## Zr5C4N [Immm], (010) surface, 9.3 Å film
HSE06 results
D(E) averaged from about 0.2 eV below to about 0.2 eV above E_F: 0.182 states/eV per atom

## WMo9 [P4/mmm], (110) surface, 8.9 Å film
EAM (force field) results
surface formation energy: 2.20 J/m2

## YMnSiN [P4/nmm]
HSE06 results
remark: doubtful: it includes the strain energy of another functional's geometry
E_form: -0.77 eV/atom

## TaNbCrRu [No. 99], (110) surface, 8.7 Å thick layer
r²SCAN results
avg. NN distance r_NN: 2.591 Å

## HfU3N4 [Pm-3m]
HISS results
remark: doubtful
mixing energy relative to UN and HfN in the Fm-3m structure: -147.0 meV/atom

## Hf4AuGeN2 [No. 187]
MACE-MPA-0 (machine-learned potential) results
wavenumber of the lowest-lying optical phonon at the Brillouin zone centre (negative if imaginary): 41.41 cm^-1

## Zr5CuSb3 [P63/mcm], neutral Zr-on-Cu antisite, 36-atom cell
WC results
D(E) averaged from about 0.4 eV below to about 0.4 eV above E_F: 0.685 states/eV per atom

## RbTlCdSe2 [No. 12], substitutional Cl on the Se site (ClSe) (3-fold site), 1/12 substitution
r²SCAN+D4 results
remark: doubtful: it includes the strain energy of another functional's geometry
substitution energy: 0.00 eV

## calcium zinc oxysulfide [No. 186], (11-20) surface, 9.3 Å thick layer
HSEsol results
remark: doubtful: it includes the strain energy of another functional's geometry
surface formation energy: 0.81 J/m2

## ordered Hf0.5Zr0.5SSe [No. 156], substitutional Cl on the S site (ClS) (site 3 of 4), 1/12 substitution
HSE06+D3(BJ) results
remark: doubtful
computed largest gap near E_F: 0.890 eV
total magnetization of the cell: 0.500 μB
largest single-site spin moment (m_max): 0.105 μB

## Cs4HgP2 [R-3m]
LDA results
remark: doubtful: it includes the strain energy of another functional's geometry
E_form: -0.47 eV/atom

## La3Al5SnO14 [No. 150]
MACE-MPA-0 (machine-learned potential) results
E_form: -3.19 eV/atom

## Pd4PtTe [No. 12]
PBEsol results
ρ: 13.24 g/cm3
avg. NN distance r_NN: 2.735 Å
cell length a: 8.737 Å
b lattice parameter: 4.050 Å
unit-cell edge length c: 5.624 Å
conventional-cell β: 109.4 deg

## MgMoFe4 [No. 216], neutral Mg vacancy (VMg), 24-atom simulation cell
r²SCAN results
remark: doubtful
average outward relaxation of the first-neighbor shell around the defect: -0.036 Å
largest displacement magnitude among host-lattice atoms: 0.071 Å

## ordered Hf0.5Ti0.5N [No. 194], neutral Ti-on-Hf antisite (TiHf), 32-atom simulation cell, with respect to the elemental phases
PET-OMAD-S (machine-learned potential) results
formation enthalpy: -0.01 eV

## V3Al [No. 65], (010) surface, 8.5 Å thick layer
rMS-RPBEl results
D(E) averaged from about 0.2 eV below to about 0.2 eV above E_F: 0.968 states/eV per atom

## BaZn3Ga [No. 107]
HSE06 results
D(E) averaged from about 0.4 eV below to about 0.4 eV above E_F: 0.465 states/eV per atom

## ordered CdS0.75Se0.25 [No. 31], substitutional Ga on the Cd site (GaCd) (site 1 of 3), 1/16 substitution
HSE06 results
remark: doubtful: it includes the strain energy of another functional's geometry
substitution energy: 1.18 eV

## Mg4PdAu2, (0001)-oriented slab, film thickness ~15 Å, plane indexed on the ordered lattice, Cd replacing the outermost Mg atoms
PBEsol results
avg. NN distance r_NN: 2.733 Å
height difference Δz between the highest and lowest atoms: 12.86 Å
distance from a substituted site to the nearest host atom in the film: 2.786 Å

## L12 VIr3, (311) surface, 5.7 Å thick layer
HSE06 results
workfunction: 4.73 eV

## Mg2WRh3 [No. 123], neutral O interstitial (O_i), 24-atom simulation cell, with respect to the elemental phases
optB86b-vdW results
remark: doubtful: it includes the strain energy of another functional's geometry
formation enthalpy: -2.24 eV

## L12 PtNi3 [No. 221], substitutional Hf on the Ni site (HfNi), 1/24 substitution
optPBE-vdW results
remark: doubtful: it includes the strain energy of another functional's geometry
substitution energy: -2.22 eV

## ordered In0.625Ga0.375Se0.625S0.375 [No. 156], substitutional Hg on the Ga site (HgGa) (site 2 of 3), dopant: Hg, 11.1%
rVV10 results
computed occupied-unoccupied gap: 0.000 eV

## Sc6RuGe2 [No. 189], (10-10) surface, 18.7 Å thick layer
N12 results
D(E) averaged from about 0.2 eV below to about 0.2 eV above E_F: 0.911 states/eV per atom